Calculated properties

An isolated sheet of SnSSe was studied in HSE06@PBE, where its electron affinity equals 5.1 eV.

Within DFT (PBEsol), ZrSi3O8 (P3m1) (on the lattice of TiSi3O8) is found to have a calculated min. direct gap of 4.679 eV.

CdHgZnTe3 (P3m1) was studied in DFT (PBE), where its lattice constant a equals 4.587 Å, its c-axis length equals 11.26 Å, its theoretical density equals 6.163 g/cm3, its average nearest-neighbor distance equals 2.774 Å, its minimum distance from Te to its nearest neighbors equals 2.675 Å and its maximum first-shell Te–neighbour separation r_max equals 2.866 Å.

Hf2Cr3N5 (I4/mmm) was studied in PET-OMat-S (machine-learned potential) (remark: not the ground state; without LO-TO splitting), where its highest-frequency Γ mode without LO–TO splitting equals 594 1/cm.